DFT results

r2SCAN+rVV10 run on orthorhombic Ag1 B1 Cu1 Ga1 S4 (space group No. 17), phosphorus-on-sulfur substitution finished: room-temperature spectral width of the acceptor emission = 0.20 eV
r2SCAN+rVV10 run on Cd2Zn2PSe2Br (space group P-3m1) finished: shear modulus = 18 GPa, Young modulus = 48 GPa
PBEsol run on hexagonal Ga5 Pt6 Sn1 (space group No. 189) finished: magnetization M = 0.00 μ_B/atom
r2SCAN, of the electrons alone, at long wavelengths run on rhombohedral Al1 B2 Ga1 O6 (space group No. 148) finished: refractive index = 1.803, Δn = 0.084
r2SCAN run on orthorhombic Ge3 Rh1 Ru2 (space group No. 19) finished: mean E_vac for a set of vacancies = 0.84 eV
HSE06 run on monoclinic Cd3 Hg1 Nb4 O14 (space group No. 5) finished: theoretical energy band gap = 3.10 eV
r2SCAN run on orthorhombic O4 Rb1 Re1 (space group No. 60) finished: shear modulus = 7 GPa, Young modulus = 19 GPa
r2SCAN run on trigonal Bi3 C2 Hf4 Tl1 (space group No. 164) finished: shear modulus = 26 GPa, Young modulus = 67 GPa
r2SCAN run on monoclinic Ge1 La2 Pd1 (space group No. 11), (20-1) surface finished: specific surface energy = 0.88 J/m^2
r2SCAN+rVV10 run on V2SiTe4 (space group P-1) finished: shear modulus = 25 GPa, Young modulus = 60 GPa
r2SCAN run on GaZr3Sn3NbTe4 (space group C2) finished: magnetization M = 0.00 μ_B/atom
r2SCAN+rVV10 run on hexagonal Ge1 Ni1 Zr1 (space group No. 189), (10-10) surface, without spin polarization finished: specific surface energy = 2.28 J/m^2